Computed values

Compound  Space group  System  Method  Remark  Result
GaAl5N3As3  P3m1  neutral nitrogen interstitial, 48-atom simulation cell, with respect to the elemental phases  GGA-PBEsol  -  E_form 1.97 eV
GeSi4C5  P3m1  bismuth at the silicon position (site 2 of 4), 1 in every 16 substituted  PET-MAD-S 1.6 (machine-learned potential)  -  substitution energy 5.53 eV
NbMoN2  Pmm2  -  GGA-PBEsol  -  average DOS within approximately ±0.4 eV of the Fermi level 0.388 states/eV per atom
Sn2Si3CGe4  Cm  (010) surface, 7.8 Å film  GGA-PBEsol  -  calculated E_gap 0.00 eV
(100)-oriented MgHgZnTe3 surface  Imm2  6.7 Å thick layer  GGA-PBEsol  -  calculated lowest direct bandgap 1.273 eV
hcp Pd  P63/mmc  neutral N interstitial, 36-atom cell  GGA-PBEsol  -  largest displacement of a host atom 0.068 Å
Li2CuAlAs2  R3m  -  PET-MAD-S 1.6 (machine-learned potential)  -  arithmetic mean of the Voigt and Reuss shear moduli 29.46 GPa; aggregate Young's modulus Y (VRH) 71.51 GPa; C11 142.7 GPa; C12 34.64 GPa; C13 12.56 GPa; C33 41.70 GPa
BiSbI6  -  2D slab  PBE0@PBE  -  calculated E_gap 3.62 eV
Zr3Si3N8  R3  -  GGA-PBEsol  -  average volume per atom 11.6 A^3/atom
WMoGeSi3  Amm2  -  SevenNet-l3i5 (machine-learned potential)  -  lowest optical phonon frequency at Γ (imaginary shown as negative) 74.10 1/cm
Zn2STe  R3m  (11-20) surface, 6.1 Å film  GGA-PBE  -  E_vac − E_CBM 3.56 eV
MnP2SnSe4S2  -  sheet  HSE  -  E_vac − E_CBM 3.73 eV
rock-salt MgS  Fm-3m  neutral Li interstitial, 32-atom cell  SCAN  -  calculated max. energy gap near EF 3.381 eV; calculated highest occupied to lowest unoccupied eigenvalue gap 0.000 eV
BaSrTiSnO6  Pmmm  -  DFT-LDA  -  average volume per atom 12.6 A^3/atom
Ge5Si3  P3m1  neutral lithium at an interstitial site, 32-atom cell, Ge-rich growth conditions  revPBE  doubtful: it includes the strain energy of another functional's geometry  E_form 0.31 eV
MgCdZn4O6  P3  -  DFT-LDA  doubtful: it includes the strain energy of another functional's geometry  formation energy referenced to the P31m phases of MgZn2O3 and CdZn2O3 -6.182 meV atom⁻¹